Q: What does ωB97M-V//ωB97X-D3(BJ) give for the gas-phase oxidative addition Pt(CH3)2(cod) + Si2H6 → Pt(SiH3)2(CH3)2(cod) (cod: 1,5-cyclooctadiene) (remark: this method missed its lab check on transition metals' reaction enthalpies)?
A: The ΔH$_{r}$(T = 298 K) is -50.0 kJ mol⁻¹, the Gibbs free energy of reaction at 100 °C and 1 bar is 21.3 kJ mol⁻¹, the Gibbs free energy of reaction at 200 °C and 1 bar is 40.3 kJ mol⁻¹, the Gibbs free energy of reaction at 300 °C and 1 bar is 59.2 kJ mol⁻¹ and the Gibbs free energy of reaction at 400 °C and 1 bar is 77.9 kJ mol⁻¹.